Computed values

crystal	system	method	remark	result
M-phase (P21/c) Hf0.5Zr0.5O2 (010) film with 6 layers of metal ions and vacuum on both sides	Hf/Zr in alternate layers, double-sided adsorption, 1 HCl per side, cell area 27 Å²	r²SCAN+rVV10	not checked against measurements; sensitive to the arrangement of H	average bond length of OH bonded to 2 cations on the surface with the higher vacuum level 2.14 angstrom; mean net charge per OH from Bader analysis (bound to 2 cations, higher-vacuum-level face) -0.67 e
isolated slab with 8 metal-atom layers built from bulk ferroelectric Pca21 ZrO2 in the (111) orientation	top and bottom surfaces each with 4 adsorbed H2O per 46 Å² cell, polar direction c	r²SCAN+rVV10	not checked against measurements	average bond length of OH coordinated to 2 cations on the negatively polarized surface 2.15 angstrom; mean q_Bader of OH bound to 2 cations (P− surface) -0.69 e; mean Bader charge of H2O bound to no cations (at the polarization's negative face) 0.01 e; mean bond length ⟨d⟩ between H2O and its 1 cation neighbour on the face with negative bound charge 2.30 angstrom; average Bader charge q_B of H2O attached to 1 cation on the negatively polarised face 0.00 e
isolated slab with 6 metal-atom layers built from bulk ferroelectric Pca21 HfO2 in the (001) orientation	polar axis [001], (1×2) surface cell of 52 Å² with 2 × (OH⁻ adsorbed on the P+ surface, H⁺ on the P− surface)	r²SCAN+rVV10	not checked against measurements	average bond length of OH coordinated to 2 cations on the negatively polarized surface 2.24 angstrom; mean q_Bader of OH bound to 2 cations (P− surface) -0.71 e